compound & symmetry & case & theory & result \\
\hline
NiAs-type titanium(II) sulfide & - & - & LDA & total magnetic moment per atom 0.0 μB per atom \\
C7H4OClF & P21/c & (10-1) surface & r2SCAN+rVV10 & ionization potential 6.8 eV \\
B3 beryllium sulphide & - & - & r2SCAN & atomic volume 14 Å3/atom \\
MgWRu$_2$ (221) surface & No. 225 & - & r2SCAN & vacuum work function 4.1 eV \\